Relaxed structures from a DFT study of interstitial H near the interface of orthorhombic HfO2(100) on amorphous SiO2

They can include metastable forms and reference structures, such as a clean host or a free molecule. Learned potentials proposed many of the starting structures, and made any amorphous part.

A periodic cell (HHf50O174Si37, charge -1), relaxed in HSE06:
262
Lattice="11.2608 0 0 0.0512 11.2991 0 0 0 25.829" pbc="T T T"
O 9.635 7.939 0.034
O 6.382 1.169 0.117
O 11.168 10.181 0.051
O 2.855 5.993 0.153
O 4.912 7.615 0.209
O 0.329 6.733 0.325
O 7.211 8.803 0.305
O 9.27 1.906 0.395
O 4.869 4.171 0.388
O 2.445 10.903 0.39
Hf 2.389 1.812 0.946
Hf 9.044 4.037 0.905
Hf 1.067 4.934 0.965
Hf 3.568 9.291 1.089
Hf 6.844 10.763 1.118
Hf 11.258 8.534 1.204
Hf 5.895 2.82 1.312
Hf 4.602 5.862 1.293
Hf 10.401 0.559 1.44
Hf 8.19 7.346 1.423
O 4.193 1.633 1.81
O 10.852 3.69 1.857
O 6.536 6.168 1.878
O 1.866 8.412 1.898
O 8.733 10.654 1.876
O 5.38 10.047 2.349
O 0.931 1.063 2.443
O 7.662 3.336 2.45
O 1.997 3.37 2.44
O 3.176 5.553 2.648
O 8.844 5.583 2.588
O 4.159 7.87 2.646
O 9.898 7.883 2.57
O 6.489 1.021 2.687
O 11.005 10.151 2.686
O 5.269 4.031 3.03
O 0.71 6.115 2.951
O 3.04 10.656 3.009
O 9.77 1.595 3.133
O 7.508 8.508 3.074
Hf 4.623 0.502 3.55
Hf 0.243 2.816 3.599
Hf 7.028 5.09 3.634
Hf 2.416 7.282 3.604
Hf 9.221 9.637 3.713
Hf 5.647 8.552 3.939
Hf 7.915 1.798 4.006
Hf 3.416 4.033 3.993
Hf 10.251 6.262 4.008
Hf 1.27 10.812 3.962
O 3.494 1.936 4.463
O 10.299 4.205 4.53
O 5.792 6.491 4.494
O 1.258 8.734 4.51
O 8.066 11.045 4.554
O 0.516 1.259 5.011
O 5.052 10.309 4.998
O 7.267 3.546 5.061
O 2.742 5.785 5.107
O 9.537 8.048 5.07
O 1.668 3.514 5.215
O 8.429 5.79 5.212
O 3.923 8.04 5.239
O 10.674 10.319 5.25
O 6.152 1.288 5.294
O 4.644 4.231 5.722
O 0.176 6.494 5.728
O 6.912 8.785 5.704
O 2.452 11.022 5.715
O 9.125 2.011 5.761
Hf 2.297 1.77 6.244
Hf 4.553 6.307 6.247
Hf 0.07 8.578 6.246
Hf 9.064 4.056 6.274
Hf 6.82 10.842 6.256
Hf 10.318 0.609 6.584
Hf 5.83 2.857 6.639
Hf 1.356 5.094 6.636
Hf 8.081 7.386 6.577
Hf 3.639 9.622 6.585
O 6.391 6.192 7.113
O 1.911 8.511 7.133
O 4.108 1.723 7.182
O 10.892 3.948 7.169
O 8.632 10.778 7.174
O 0.82 1.122 7.573
O 9.857 7.92 7.638
O 5.384 10.193 7.635
O 7.601 3.415 7.708
O 3.137 5.628 7.678
O 8.741 5.652 7.82
O 4.26 7.932 7.839
O 10.993 10.158 7.797
O 6.493 1.142 7.944
O 1.981 3.361 7.912
O 0.763 6.224 8.34
O 7.497 8.514 8.338
O 9.735 1.725 8.421
O 5.234 3.928 8.417
O 3.064 10.767 8.361
Hf 2.491 7.386 8.847
Hf 4.713 0.625 8.921
Hf 0.177 2.856 8.913
Hf 6.913 5.186 8.881
Hf 9.189 9.686 8.851
Hf 1.215 10.768 9.119
Hf 10.166 6.384 9.159
Hf 7.894 1.906 9.319
Hf 3.408 4.012 9.317
Hf 5.674 8.659 9.266
O 1.206 8.717 9.647
O 5.669 6.565 9.678
O 10.271 4.317 9.814
O 3.516 1.94 9.972
O 8.242 11.205 9.954
O 0.632 1.203 10.08
O 2.717 5.802 10.236
O 9.557 8.124 10.22
O 5.142 10.423 10.224
O 10.663 10.328 10.328
O 7.266 3.69 10.387
O 8.373 5.94 10.371
O 3.863 8.159 10.516
O 6.156 1.44 10.593
O 1.592 3.517 10.597
O 4.627 4.281 11.034
O 11.257 6.53 10.999
O 6.961 8.91 10.953
O 9.098 2.191 11.133
O 2.253 10.8 11.096
Hf 4.438 6.371 11.412
Hf 0.116 8.623 11.409
Hf 2.157 1.538 11.476
Hf 9.002 4.249 11.461
Hf 9.928 0.397 11.639
Hf 6.701 10.916 11.635
Hf 1.226 5.24 11.821
Hf 8.196 7.523 11.812
Hf 5.883 3.029 12.068
O 6.355 6.326 12.137
O 1.803 8.203 12.284
Hf 3.328 9.457 12.275
O 10.806 3.97 12.488
O 0.272 1.467 12.579
O 8.427 11.039 12.567
O 2.998 5.782 12.803
O 3.449 0.99 12.93
O 9.857 8.15 12.859
O 10.951 10.28 12.897
O 8.752 5.774 12.951
O 5.153 10.345 13.043
O 6.066 1.25 13.093
O 4.598 7.702 13.142
O 1.884 3.262 13.23
O 7.443 3.777 13.193
Si 0.273 2.854 13.38
Si 6.078 7.19 13.546
O 7.269 8.225 13.529
O 4.524 3.395 13.553
Si 4.767 0.5 13.739
O 0.793 5.82 13.747
Si 10.301 9.254 13.983
Si 7.788 5.126 14.104
O 2.714 9.831 14.157
Si 3.15 3.488 14.347
Si 2.268 6.098 14.288
O 6.453 5.97 14.589
O 10.989 2.67 14.839
O 0.304 8.703 14.807
O 2.879 4.862 15.143
O 9.174 9.605 15.089
O 2.526 7.409 15.17
Si 1.878 8.899 15.152
O 4.738 0.66 15.369
O 2.825 2.326 15.434
O 8.676 4.972 15.441
O 0.364 0.297 15.966
Si 11.008 1.764 16.173
Si 4.066 1.81 16.324
O 9.451 7.356 16.408
O 5.003 3.142 16.479
O 9.454 1.567 16.568
Si 9.165 8.948 16.582
Si 9.361 5.771 16.68
O 1.794 9.509 16.674
O 10.757 5.027 17.028
Si 0.562 10.451 17.126
O 7.435 3.079 17.25
O 0.521 2.638 17.289
O 7.737 9.175 17.37
O 10.41 9.657 17.362
Si 5.978 3.59 17.683
O 3.648 1.386 17.836
Si 8.626 2.174 17.809
Si 11.011 3.816 18.088
O 6.03 5.168 18.063
O 8.568 5.567 18.054
O 0.886 11.275 18.484
O 7.987 0.964 18.646
O 9.655 3.104 18.653
Si 7.018 8.929 18.834
Si 7.263 5.821 18.929
O 5.505 2.777 18.991
O 5.408 9.074 19.144
O 7.24 7.39 19.199
Si 4.214 1.861 19.3
O 0.617 4.321 19.322
O 1.237 6.886 19.669
Si 8.38 0.094 19.946
O 7.748 9.937 19.86
Si 0.295 10.92 19.947
O 10.009 11.255 20.011
O 4.689 0.565 20.107
O 0.501 9.342 20.058
O 3.248 2.67 20.336
O 7.388 5.1 20.353
Si 1.11 5.426 20.358
O 3.041 8.714 20.389
Si 1.508 8.216 20.556
Si 4.649 8.796 20.576
O 2.572 5.085 20.906
O 0.944 0.438 21.13
O 7.923 0.889 21.239
O 5.015 4.381 21.162
O 5.168 7.453 21.317
Si 3.518 3.897 21.398
Si 6.523 4.636 21.631
O 0.134 5.518 21.646
Si 4.66 0.204 21.692
O 5.028 9.931 21.668
O 7.18 3.279 22.143
O 1.028 7.925 22.076
O 3.224 0.452 22.321
Si 7.205 1.702 22.407
Si 1.656 0.654 22.548
O 5.708 1.097 22.521
O 6.455 5.768 22.784
Si 0.42 6.607 22.821
Si 5.434 7.024 22.862
O 3.328 3.644 22.989
O 1.346 2.127 23.139
O 4.052 6.702 23.613
O 8.068 1.506 23.73
O 10.328 6.744 23.678
O 6.171 8.191 23.728
O 1.23 10.864 23.655
O 1.596 6.207 23.831
Si 2.477 2.83 24.112
Si 2.8 6.945 24.649
O 3.273 1.711 24.931
O 2.626 8.466 25.155
Si 5.865 8.64 25.233
Si 1.138 11.036 25.244
Si 7.888 1.612 25.325
Si 10.12 6.395 25.266
H 8.194 0.01 25.46
O 1.856 3.553 25.48
O 10.624 4.756 25.502
O 5.179 10.061 25.57
O 7.445 3.248 25.664
O 0.564 1.194 25.759
O 8.576 5.851 25.802

A periodic cell (HHf50O174Si37, charge -1), relaxed in HSE06:
262
Lattice="11.2608 0 0 0.0512 11.2991 0 0 0 25.829" pbc="T T T"
O 10.911 10.43 0.042
O 2.797 6.046 0.055
O 6.688 1.164 0.185
O 4.566 7.888 0.171
O 9.253 1.994 0.303
O 0.315 6.78 0.301
O 7.077 8.797 0.321
O 4.853 4.299 0.509
O 2.614 11.217 0.512
Hf 2.39 1.931 0.917
Hf 9.038 4.153 0.957
Hf 1.04 4.99 0.978
Hf 0.057 8.69 1.016
Hf 6.762 10.738 1.244
Hf 4.527 6.079 1.255
Hf 3.358 9.479 1.28
Hf 10.448 0.678 1.384
Hf 5.823 2.875 1.372
Hf 8.199 7.428 1.394
O 8.705 10.747 1.764
O 4.2 1.703 1.863
O 10.828 3.722 1.856
O 6.475 6.289 1.87
O 1.816 8.385 2.055
O 7.632 3.372 2.414
O 5.283 10.114 2.415
O 0.927 1.158 2.508
O 1.976 3.465 2.463
O 9.91 7.94 2.513
O 3.209 5.616 2.642
O 8.8 5.641 2.574
O 11.013 10.233 2.635
O 6.448 1.048 2.734
O 4.14 7.916 2.704
O 0.705 6.082 2.985
O 7.476 8.658 3.016
O 9.737 1.663 3.14
O 5.287 3.979 3.122
O 2.99 10.677 3.071
Hf 4.599 0.571 3.62
Hf 0.23 2.879 3.62
Hf 6.984 5.134 3.634
Hf 9.241 9.699 3.641
Hf 2.393 7.313 3.68
Hf 7.911 1.834 4.004
Hf 3.398 4.077 3.997
Hf 10.237 6.334 3.985
Hf 5.629 8.587 3.966
Hf 1.201 10.894 3.999
O 3.449 1.99 4.49
O 10.258 4.263 4.531
O 5.779 6.528 4.507
O 8.054 11.076 4.54
O 1.247 8.8 4.561
O 9.518 8.121 5.041
O 5.023 10.34 5.023
O 0.472 1.33 5.056
O 7.261 3.594 5.056
O 2.734 5.798 5.13
O 1.643 3.563 5.231
O 8.405 5.851 5.2
O 10.654 10.382 5.234
O 6.112 1.321 5.304
O 3.904 8.067 5.276
O 4.631 4.271 5.746
O 0.159 6.547 5.72
O 6.891 8.815 5.708
O 2.429 11.084 5.739
O 9.085 2.05 5.78
Hf 0.046 8.632 6.246
Hf 2.269 1.824 6.276
Hf 9.042 4.108 6.265
Hf 4.537 6.335 6.279
Hf 6.808 10.873 6.255
Hf 10.29 0.659 6.599
Hf 5.814 2.896 6.648
Hf 1.324 5.135 6.647
Hf 8.071 7.426 6.574
Hf 3.606 9.665 6.603
O 6.38 6.236 7.124
O 4.089 1.77 7.203
O 10.869 3.978 7.174
O 1.883 8.552 7.159
O 8.613 10.809 7.178
O 0.797 1.157 7.595
O 9.836 7.954 7.639
O 5.366 10.229 7.64
O 7.582 3.455 7.714
O 3.111 5.665 7.692
O 8.728 5.688 7.819
O 10.969 10.196 7.797
O 6.48 1.175 7.946
O 1.958 3.4 7.927
O 4.236 7.968 7.861
O 0.738 6.257 8.35
O 7.479 8.55 8.344
O 9.716 1.756 8.434
O 5.217 3.97 8.427
O 3.047 10.803 8.377
Hf 4.701 0.657 8.928
Hf 0.159 2.885 8.926
Hf 6.901 5.22 8.889
Hf 2.469 7.418 8.862
Hf 9.17 9.715 8.856
Hf 1.194 10.795 9.126
Hf 10.145 6.417 9.168
Hf 7.874 1.938 9.322
Hf 3.392 4.042 9.331
Hf 5.657 8.688 9.272
O 5.65 6.595 9.687
O 1.181 8.744 9.66
O 10.258 4.347 9.829
O 3.505 1.971 9.988
O 8.225 11.233 9.962
O 0.622 1.231 10.085
O 2.696 5.829 10.248
O 9.539 8.154 10.229
O 5.126 10.45 10.229
O 10.645 10.355 10.336
O 7.252 3.717 10.39
O 8.356 5.968 10.378
O 3.845 8.187 10.531
O 6.139 1.468 10.589
O 1.575 3.541 10.618
O 4.613 4.31 11.04
O 11.237 6.555 11.013
O 6.946 8.932 10.963
O 9.08 2.213 11.141
O 2.23 10.821 11.103
Hf 4.421 6.397 11.422
Hf 0.1 8.65 11.422
Hf 2.143 1.556 11.485
Hf 8.986 4.27 11.469
Hf 9.904 0.416 11.648
Hf 6.688 10.938 11.634
Hf 1.2 5.258 11.834
Hf 8.181 7.549 11.825
Hf 5.863 3.048 12.063
O 6.341 6.349 12.144
O 1.789 8.226 12.293
Hf 3.312 9.483 12.282
O 10.782 3.979 12.517
O 0.256 1.476 12.569
O 8.408 11.054 12.579
O 2.981 5.785 12.809
O 3.432 0.985 12.941
O 9.845 8.168 12.877
O 10.932 10.299 12.914
O 8.734 5.793 12.957
O 5.149 10.353 13.043
O 6.049 1.266 13.085
O 7.421 3.793 13.188
O 4.581 7.715 13.153
O 1.858 3.255 13.262
Si 0.247 2.848 13.394
O 4.501 3.397 13.549
O 7.255 8.242 13.545
Si 6.063 7.208 13.556
Si 4.76 0.506 13.739
O 0.781 5.826 13.764
Si 10.302 9.265 14.004
Si 7.766 5.138 14.101
O 2.718 9.838 14.174
Si 2.261 6.094 14.297
Si 3.138 3.484 14.359
O 6.438 5.983 14.595
O 10.939 2.589 14.836
O 0.315 8.711 14.812
O 9.189 9.606 15.132
O 2.87 4.858 15.154
O 2.536 7.404 15.169
Si 1.89 8.892 15.159
O 4.753 0.659 15.368
O 8.659 4.955 15.431
O 2.844 2.326 15.457
O 0.38 0.228 16.003
Si 11.004 1.689 16.174
Si 4.097 1.81 16.329
O 9.502 7.326 16.365
O 5.047 3.134 16.481
O 9.467 1.48 16.622
Si 9.396 5.744 16.642
Si 9.203 8.906 16.607
O 1.825 9.46 16.696
O 10.785 4.972 16.953
Si 0.598 10.392 17.173
O 0.548 2.576 17.253
O 7.486 3.057 17.259
O 7.781 9.088 17.419
O 10.447 9.594 17.408
Si 6.029 3.575 17.683
O 3.692 1.38 17.843
Si 8.662 2.149 17.848
Si 11.063 3.781 18.028
O 8.637 5.577 18.039
O 6.094 5.155 18.056
O 0.961 11.181 18.541
O 9.715 3.096 18.644
O 7.997 0.984 18.731
Si 7.337 5.775 18.931
Si 7.069 8.864 18.889
O 5.559 2.765 18.995
O 0.741 4.301 19.199
O 5.459 9.008 19.197
Si 4.262 1.858 19.303
O 7.297 7.33 19.296
O 1.244 6.889 19.617
O 7.794 9.905 19.887
Si 8.431 0.059 19.979
Si 0.347 10.9 20.014
O 10.059 11.237 19.979
O 4.718 0.56 20.121
O 0.523 9.328 20.232
O 3.31 2.7 20.317
O 7.487 4.956 20.302
Si 1.151 5.406 20.265
O 3.068 8.664 20.394
Si 1.542 8.158 20.587
Si 4.669 8.749 20.616
O 2.613 5.11 20.858
O 0.952 0.468 21.183
O 5.089 4.412 21.186
O 8.02 0.803 21.324
Si 3.574 3.932 21.371
O 5.154 7.41 21.384
O 0.087 5.428 21.494
Si 6.626 4.588 21.611
Si 4.662 0.187 21.702
O 5.016 9.911 21.688
O 1.131 7.729 22.094
O 7.221 3.215 22.178
O 3.244 0.487 22.337
Si 7.239 1.633 22.429
O 5.748 1.04 22.532
Si 1.672 0.681 22.612
O 6.688 5.788 22.701
Si 0.432 6.405 22.746
O 3.363 3.658 22.943
Si 5.523 6.902 22.88
O 1.382 2.167 23.174
O 1.61 5.763 23.646
O 4.266 6.216 23.622
O 10.387 6.669 23.641
O 1.288 10.91 23.721
O 8.063 1.434 23.802
O 6.029 8.147 23.798
Si 2.508 2.91 24.108
H 2.646 8.001 24.144
Si 2.843 6.58 24.342
O 3.421 1.923 24.965
Si 10.128 6.446 25.249
Si 5.709 8.765 25.249
Si 7.875 1.988 25.28
Si 1.233 10.87 25.353
O 1.818 3.624 25.463
O 10.595 4.798 25.528
O 7.382 3.49 25.601
O 5.209 10.253 25.573
O 1.707 9.252 25.66
O 0.669 1.186 25.796
O 8.577 5.928 25.807
O 9.627 8.011 25.778

A periodic cell (Hf50O174Si37), relaxed in r2SCAN:
261
Lattice="11.2608 0 0 0.0512 11.2991 0 0 0 25.829" pbc="T T T"
O 0.128 10.003 0.027
O 6.714 1.073 0.132
O 0.568 1.292 0.083
O 2.791 6.121 0.056
O 9.633 7.944 0.078
O 4.69 7.812 0.192
O 9.26 1.897 0.332
O 0.325 6.708 0.281
O 7.146 8.791 0.31
O 2.566 10.77 0.257
O 4.819 4.202 0.446
Hf 2.329 1.721 0.84
Hf 1.062 4.888 0.906
Hf 9.043 4.093 0.958
Hf 4.532 5.976 1.209
Hf 10.559 0.533 1.34
Hf 5.818 2.795 1.333
Hf 11.289 8.436 1.303
Hf 6.864 10.725 1.276
Hf 8.156 7.365 1.429
Hf 3.698 9.497 1.424
O 8.795 10.616 1.702
O 4.226 1.527 1.797
O 1.982 8.424 1.818
O 10.835 3.781 1.891
O 6.464 6.202 1.854
O 7.641 3.319 2.404
O 1.983 3.362 2.403
O 1.002 1.016 2.537
O 5.408 10.074 2.505
O 3.18 5.558 2.588
O 8.794 5.584 2.593
O 9.843 7.87 2.607
O 6.513 1.023 2.712
O 4.216 7.864 2.727
O 11.034 10.132 2.674
O 0.698 6.242 2.92
O 9.799 1.597 3.067
O 5.274 3.907 3.075
O 7.489 8.591 3.052
O 3.072 10.644 3.068
Hf 0.259 2.805 3.586
Hf 6.99 5.072 3.632
Hf 2.427 7.289 3.622
Hf 4.672 0.578 3.656
Hf 9.252 9.655 3.702
Hf 7.977 1.813 3.983
Hf 3.395 4.037 3.97
Hf 10.24 6.266 4.025
Hf 5.682 8.542 4.046
Hf 1.249 10.84 4.022
O 3.462 1.954 4.468
O 10.302 4.206 4.521
O 5.809 6.477 4.514
O 1.264 8.732 4.494
O 8.063 11.048 4.516
O 7.282 3.55 5.044
O 0.49 1.285 5.059
O 2.739 5.79 5.077
O 9.528 8.077 5.074
O 5.042 10.322 5.058
O 1.66 3.53 5.206
O 8.428 5.798 5.218
O 10.689 10.333 5.247
O 6.13 1.3 5.277
O 3.933 8.037 5.288
O 4.631 4.23 5.718
O 0.167 6.497 5.728
O 6.924 8.792 5.741
O 2.447 11.036 5.744
O 9.119 2.003 5.758
Hf 2.288 1.799 6.28
Hf 9.065 4.064 6.28
Hf 4.552 6.298 6.281
Hf 0.073 8.588 6.261
Hf 6.825 10.871 6.281
Hf 10.325 0.625 6.616
Hf 5.828 2.873 6.645
Hf 1.348 5.099 6.643
Hf 8.098 7.384 6.605
Hf 3.644 9.635 6.625
O 6.393 6.192 7.121
O 1.907 8.505 7.135
O 4.114 1.716 7.182
O 10.895 3.938 7.165
O 8.642 10.767 7.161
O 0.835 1.12 7.606
O 9.874 7.918 7.645
O 7.604 3.42 7.706
O 3.131 5.629 7.675
O 5.409 10.194 7.664
O 8.75 5.652 7.832
O 10.998 10.162 7.806
O 6.507 1.145 7.931
O 1.985 3.363 7.912
O 4.261 7.934 7.867
O 0.759 6.215 8.35
O 9.735 1.725 8.427
O 5.231 3.929 8.418
O 7.506 8.497 8.363
O 3.072 10.76 8.388
Hf 4.73 0.632 8.945
Hf 0.182 2.868 8.939
Hf 6.92 5.192 8.901
Hf 2.49 7.392 8.868
Hf 9.188 9.691 8.87
Hf 1.218 10.778 9.141
Hf 10.169 6.392 9.182
Hf 7.896 1.913 9.333
Hf 3.409 4.016 9.336
Hf 5.678 8.661 9.292
O 5.667 6.559 9.687
O 1.2 8.718 9.654
O 10.262 4.317 9.82
O 8.217 11.202 9.936
O 3.506 1.939 9.969
O 0.615 1.211 10.104
O 2.714 5.806 10.243
O 9.557 8.133 10.233
O 10.659 10.335 10.343
O 5.124 10.424 10.251
O 7.262 3.694 10.397
O 8.371 5.947 10.39
O 3.86 8.16 10.529
O 6.144 1.444 10.587
O 1.587 3.523 10.602
O 4.62 4.276 11.044
O 11.255 6.535 11.017
O 6.957 8.907 10.974
O 9.096 2.189 11.148
O 2.241 10.803 11.113
Hf 4.438 6.376 11.429
Hf 0.124 8.633 11.432
Hf 2.164 1.542 11.494
Hf 8.998 4.255 11.484
Hf 6.707 10.918 11.646
Hf 9.954 0.404 11.663
Hf 1.228 5.249 11.838
Hf 8.203 7.529 11.839
Hf 5.886 3.036 12.088
O 6.353 6.327 12.151
O 1.813 8.204 12.296
Hf 3.341 9.468 12.294
O 10.81 3.975 12.489
O 0.287 1.467 12.602
O 8.441 11.022 12.564
O 3.004 5.785 12.819
O 3.472 0.991 12.931
O 9.867 8.152 12.879
O 10.969 10.284 12.921
O 8.755 5.776 12.98
O 6.088 1.254 13.097
O 5.175 10.341 13.068
O 1.893 3.271 13.236
O 7.447 3.776 13.212
O 4.596 7.716 13.154
Si 0.279 2.864 13.39
O 4.535 3.405 13.573
Si 6.074 7.194 13.565
O 7.274 8.226 13.553
Si 4.789 0.503 13.754
O 0.791 5.832 13.762
Si 10.311 9.257 14.009
Si 7.786 5.126 14.136
O 2.716 9.846 14.168
Si 2.271 6.106 14.308
Si 3.154 3.494 14.363
O 6.441 5.967 14.607
O 10.977 2.682 14.843
O 0.315 8.696 14.83
O 9.178 9.608 15.111
O 2.876 4.866 15.163
O 2.545 7.419 15.183
Si 1.889 8.906 15.171
O 4.765 0.681 15.38
O 2.83 2.323 15.442
O 8.657 4.974 15.485
O 0.365 0.282 15.952
Si 11.003 1.749 16.161
Si 4.081 1.827 16.336
O 9.439 7.357 16.439
O 4.997 3.178 16.503
O 9.447 1.553 16.555
Si 9.168 8.954 16.61
Si 9.354 5.771 16.723
O 1.811 9.514 16.694
O 10.756 5.017 17.031
Si 0.571 10.456 17.137
O 7.442 3.107 17.24
O 0.529 2.614 17.275
O 7.746 9.195 17.406
O 10.42 9.66 17.385
Si 5.992 3.619 17.701
O 3.669 1.385 17.845
Si 8.62 2.175 17.792
Si 11.019 3.792 18.072
O 6.056 5.19 18.12
O 8.594 5.574 18.127
O 0.895 11.289 18.492
O 7.958 0.968 18.622
O 9.662 3.085 18.649
Si 7.018 8.951 18.865
O 5.532 2.79 19.009
Si 7.284 5.84 19
O 5.394 9.086 19.134
Si 4.234 1.877 19.303
O 0.656 4.285 19.291
O 7.261 7.417 19.258
O 1.204 6.887 19.634
Si 8.367 0.135 19.939
O 7.711 9.983 19.904
Si 0.285 10.938 19.95
O 9.998 11.287 20.001
O 4.726 0.593 20.126
O 0.463 9.352 20.067
O 3.24 2.693 20.31
Si 1.071 5.423 20.32
O 7.389 5.134 20.447
O 3.005 8.713 20.387
Si 1.468 8.21 20.537
Si 4.617 8.808 20.552
O 2.516 5.109 20.941
O 0.944 0.441 21.14
O 4.993 4.422 21.139
O 7.942 0.997 21.213
O 5.159 7.468 21.294
Si 3.496 3.921 21.371
O 11.273 5.507 21.553
Si 4.67 0.21 21.7
Si 6.474 4.674 21.695
O 4.988 9.928 21.668
O 0.976 7.882 22.056
O 3.244 0.498 22.331
O 7.103 3.316 22.28
Si 7.204 1.719 22.421
Si 1.663 0.622 22.565
O 5.743 1.046 22.566
Si 0.307 6.56 22.75
O 6.334 5.807 22.861
Si 5.352 7.1 22.86
O 3.337 3.644 22.963
O 1.35 2.078 23.186
O 3.907 6.87 23.544
O 1.297 10.736 23.585
O 1.485 6.073 23.739
O 10.252 6.748 23.66
O 8.096 1.456 23.751
O 6.051 8.279 23.756
Si 2.51 2.817 24.088
Si 2.602 6.961 24.508
O 2.146 8.535 24.784
O 3.37 1.751 24.924
Si 1.539 10.07 25.017
Si 7.915 1.927 25.264
Si 10.092 6.405 25.258
Si 5.771 8.749 25.264
O 1.886 3.582 25.43
O 10.586 4.743 25.477
O 7.384 3.418 25.609
O 5.205 10.2 25.715
O 8.553 5.867 25.817
